DFT results

Task: estimate the rev-vdW-DF2 result for the step CHCHCH* → C₂H₂* + CH* on the (131) surface of C54-TiSi₂ (a < b < c) with Si/Ti termination (remark: a much lower path may exist).
Answer: d(C–C) at the saddle point for the bond being cleaved 1.92 Å, imaginary frequency of the transition state (magnitude, rigid slab) 259 cm^-1, total net Bader charge of the adsorbed species in the TS geometry -2.61 e and E_ZPE(TS) − E_ZPE(IS) -0.10 eV

Q: What does rev-vdW-DF2 give for the reaction cyclo[CCCHCHCHCH]* → CCHCHCHCHC* on Pt(111)?
A: The d(C–C) at the saddle point for the bond being cleaved is 1.89 Å, the imaginary frequency of the transition state (magnitude, rigid slab) is 243 cm^-1, the total net Bader charge of the adsorbed species in the TS geometry is -0.20 e and the E_ZPE(TS) − E_ZPE(IS) is -0.10 eV.